First-principles data

r2SCAN+D3(BJ) predicts that CsRbBr2F2 in I4mm has a mean electron mass of 1.38 electron masses.

rVV10 gives Ge8Se2TeS5 in Cm a mean electron mass of 0.54 electron masses.

DFT-PBEsol gives CaO6Ra2Se in Fm-3m a mean electron mass of 0.44 electron masses.

rVV10 predicts that a sheet of Nb3TeCl7 in P-3m1 (2 layers) (remark: doubtful: the result may have an error that comes from the set-up or the analysis) has a mean electron mass of 2.25 electron masses.

r2SCAN+D3(BJ) gives TaO2I in Cmcm a mean electron mass of 0.48 electron masses.

rVV10 gives Mg2Ga2S2Se3 in P-3m1 a mean electron mass of 0.11 electron masses.

MVS gives K2MgZrS4 in P2/m a mean electron mass of 0.65 electron masses.

HLE16 predicts that HgZnSe2 in I-42d has a mean electron mass of 0.11 electron masses.

r2SCAN+SOC gives CaN2SrZn in I4mm a mean electron mass of 0.38 electron masses.

BLYP+D3 predicts that a sheet of AlPS4 in C2/m (2 layers) has a mean electron mass of 0.47 electron masses.

WC predicts that CsH4PdRb in P-4n2 has a mean electron mass of 1.13 electron masses.

DFT-r2SCAN predicts that SnGeSe2 in P21/c has a mean electron mass of 0.31 electron masses.

TASK predicts that a 2D sheet of C2N2H5Cl in Cmc2_1 (3-layer-thick film) has a mean electron mass of 3.10 electron masses.

DFT-HSE06 predicts that a 2D sheet of In2S5Si2Te (remark: doubtful) has a mean electron mass of 0.58 electron masses.

HLE16 predicts that BrGe2I5Sr in Cm has a mean electron mass of 0.84 electron masses.

r2SCAN+rVV10 predicts that Nb2FePtSn2 in I-42d (remark: doubtful) has a mean electron mass of 0.29 electron masses.

r2SCAN+D3(BJ)-ATM predicts that InSe3 in P1 has a mean electron mass of 0.31 electron masses.

rVV10 gives a sheet of GaSF in Pnnm (4 layers) a mean electron mass of 0.30 electron masses.

BEEF-vdW predicts that CdHgS3Zn in P2_1 has a mean electron mass of 0.11 electron masses.

r2SCAN+D3(BJ) predicts that YSiTe3 in P-31m has a mean electron mass of 0.44 electron masses.

DFT (LDA) predicts that AlAsGaInP2 in C2 has a mean electron mass of 0.08 electron masses.

r2SCAN+D3(BJ)-ATM gives a 2D sheet of ZrF4 (zirconium fluoride) in Ccce (2-layer-thick film) a mean electron mass of 2.49 electron masses.

mBEEF gives AcOPZn in P4/nmm a mean electron mass of 0.25 electron masses.

DFT-r2SCAN gives RbSrCl3 in Pnma a mean electron mass of 0.43 electron masses.